Formula & Space group & Case & measured & Functional & Result \\
\hline
LuScTa$_2$O$_8$ & C2 & - & - & r2SCAN meta-GGA & a 6.850 angstrom; b 10.72 angstrom; c lattice constant 4.993 angstrom \\
Au$_4$In$_3$Sn$_3$Sb$_2$ & Cm & - & - & DFT (PBEsol) & a 8.132 angstrom; b 4.695 angstrom; c lattice constant 15.65 angstrom \\
Sr$_5$BiAs$_2$ & Fmmm & germanium atom occupying an arsenic lattice site, 1 in 8 & - & r2SCAN meta-GGA & a 12.16 angstrom; b 12.22 angstrom; c lattice constant 14.88 angstrom; average bond length at the dopant site (8 nearest neighbors) 3.215 angstrom; relative change in volume per atom 0.260 % \\
WTiC$_2$ & P31m & tantalum atom occupying a titanium lattice site (3-fold site), 1 in 9 & - & r2SCAN meta-GGA & a 5.200 angstrom; c lattice constant 5.779 angstrom; average bond length at the dopant site (3 nearest neighbors) 2.124 angstrom; relative change in volume per atom 0.211 % \\
AlB2-type tungsten diboride & - & - & a = 3.02, c = 3.05 Å (AlB2 type); WB2 (hexagonal): density = 12.75 g/cm³ & r2SCAN meta-GGA & a 3.008 angstrom; c lattice constant 3.356 angstrom; calculated density 12.97 g/cm^3; mean nearest-neighbor separation 1.963 angstrom; mean bond length at the W site for 12-fold coordination 2.415 angstrom \\
Sc$_2$InSe & R$\bar{3}$m & - & - & r2SCAN meta-GGA & a 3.686 angstrom; c lattice constant 22.85 angstrom \\
La$_2$IrPd & Fm$\bar{3}$m & - & - & r2SCAN meta-GGA & a 7.236 angstrom; calculated density 10.11 g/cm^3; mean nearest-neighbor separation 3.133 angstrom; minimum distance between any two atoms 3.133 angstrom \\
Au2SnBi2 & P-1 & Hg substituting for Au (7-fold site), 1 in 12 & - & DFT (PBEsol) & a 4.115 angstrom; b 5.936 angstrom; c lattice constant 10.57 angstrom; average bond length at the dopant site (7 nearest neighbors) 3.076 angstrom; relative change in volume per atom -1.171 % \\